Computed values

1. a shorted capacitor of polar (Pca21) Hf0.5Zr0.5O2 (001) between W(111) electrodes, 8 cation planes thick, ordered alloy, bcc W strained to fit the film, abrupt single-domain model, polarization counted from cubic fluorite: LDA on r2SCAN+rVV10 geometries (remark: not checked against measurements; the electrode is strained by up to 6.7%) out-of-plane electric field in the film (negative when opposite to the polarization) 3.3 MV/cm
2. MoO2F/Mo(111): rev-vdW-DF2 shortest bond between an Mo atom of the adsorbate and an Mo atom of the surface 2.48 Å, shortest interfacial F–Mo bond, adsorbate F to surface Mo 2.03 Å, shortest interfacial O–Mo bond, adsorbate O to surface Mo 2.03 Å, internal Mo-F bond length of the adsorbate 2.19 Å, maximum Mo-O bond length within the adsorbate 2.00 Å
3. bare Ru(0001) versus methylated amorphous SiO2 (a model of SiOCH), with 2.8 Si-CH3 and 1.4 OH per nm², initial uptake of bis(cyclopentadienyl)ruthenium after the inhibitor trimethoxy(propyl)silane (100 Pa; a full layer wherever it stays), precursor at 10 Pa: transition-state theory on rev-vdW-DF2//r2SCAN+rVV10 (no better than guessing on published processes) (remark: this method missed its lab check on sticking probabilities; first steps on ideal surfaces, not a film's selectivity; one patch of a glass that a learned potential made; the slab may have a lower form; this approach missed its lab check on selectivity; uptake on Ru(0001) may be too high; uptake on SiOCH may be too low) log10 of the uptake selectivity for Ru(0001) over SiOCH (ratio of rates) at 150 °C 13.0, log10 of the uptake selectivity for Ru(0001) over SiOCH (ratio of rates) at 250 °C 9.6, log10 of the uptake selectivity for Ru(0001) over SiOCH (ratio of rates) at 350 °C 7.5
4. 4H-carborundum, Cu atom occupying a Si lattice site (Cu(Si)), 4H polytype, charge 0, spin 3/2, on the hexagonal site of Si, about C3v symmetry, nucleus: C with 4 Si at 1.88 to 1.89 Å, 4.76 Å from the atom with the most spin, mean of 6 alike: DD-PBE0 on HSE06 geometries ¹³C isotropic hyperfine parameter a_iso 3.26 MHz, b(¹³C) (where A∥ = a + 2b) 1.59 MHz, site spin magnetisation (Voronoi-cell integration) 0.041 electrons
5. amorphous InGaZnO4, Ga atom (bonded to 4 O; 3.24 Å from the defect) at an O vacancy holding one H (charge -1; as H on metal; the missing O was bonded to 2 Ga and 1 Zn; nearest metals Zn at 1.6 Å, Ga at 1.8 Å, Ga at 1.9 Å, Zn at 3.2 Å and In at 3.3 Å): DFT-r2SCAN (remark: not checked against measurements; a learned potential made the glass; it may ionize in a larger cell; metals trap two of the electrons, and in HSE06 such forms are almost never as stable as charge +1; without the cell's charged background, about 0.2 eV higher per unit of positive charge; with the core hole its sign may differ) Ga 1s BE shift (initial state only) vs. mean Ga BE of the defect-free film -0.28 eV, Ga 1s binding energy shift without final-state effects, relative to the same atom in the absence of the defect 0.01 eV
6. polar orthorhombic Hf0.5Zr0.5O2 (space group 29) with cation-site Lu at 6.25% and compensating O vacancies on 1.56% of the O sublattice, single-domain (001) epitaxial film at +2% in-plane biaxial strain, single Hf15Zr15Lu2O63 SQS, 1 ∥ long axis, 3 ∥ polarization defined relative to the fluorite phase: r2SCAN+rVV10 piezoelectric tensor component e33 at fixed internal coordinates 0.55 C/m², e33 (internal-strain contribution) -2.47 C/m², clamped-ion elastic constant C33 412 GPa
7. amorphous 1:1:2 indium-gallium-zinc oxide, O atom (bonded to 2 In and 2 Zn at 1.94 to 2.24 Å), pristine, quenched model 5: r2SCAN with semicore states (remark: such values missed their lab check; a learned potential made the glass) ¹⁷O NMR quadrupolar coupling parameter C_Q 3.02 MHz
8. *RuH(PF3)3 → *RuH(PF3)2 + *PF3 on the Al-terminated (100) facet of RuAl: harmonic transition-state theory on RPBE//rev-vdW-DF2 (remark: only an estimate, as no saddle converged) lg(k_fwd/s⁻¹) at 200 °C 6.3, lg(k_fwd/s⁻¹) at 300 °C 7.5, lg(k_fwd/s⁻¹) at 400 °C 8.4